Computed values

NbNi2Si2(100) slab (I4/mmm), film 3.6 angstroms in thickness; DFT (PBEsol); E_surf: 2.53 J m⁻²
Sr2GeO4 (Fddd), (010) surface, 5.2 Å film; HSE06 hybrid DFT; E_surf: 0.58 J m⁻²
MgGaNO(100) slab (Pca2_1), film 11.2 angstroms in thickness; SOGGA (remark: doubtful: it includes the strain energy of another functional's geometry); E_surf: 1.61 J m⁻²
Cd2ZnS2Te(010) slab (Cm), film 8.3 angstroms in thickness; HSE06 hybrid DFT; E_surf: 0.27 J m⁻²